Computed values

Q: What does transition-state theory on optB88-vdW//r2SCAN+rVV10 (no better than guessing on published processes) give for the initial uptake of bis(cyclopentadienyl)cobalt after the inhibitor butanethiol (100 Pa; a layer with a one-molecule gap in each cell wherever it stays) on bare Cu(111) versus methylated amorphous SiO2 (a model of SiOCH), with 2.8 Si-CH3 and 1.4 OH per nm² (precursor at 10 Pa) (remark: r2SCAN+rVV10 missed its lab check on sticking probabilities; first steps on ideal surfaces, not a film's selectivity; one patch of a glass that a learned potential made; the slab may have a lower form; this approach missed its lab check on selectivity; uptake on Cu(111) is rough)?
A: The log10 of the uptake rate on Cu(111) over that on SiOCH (150 °C) is -12.9 and the log10 of the uptake rate on Cu(111) over that on SiOCH (250 °C) is -11.5.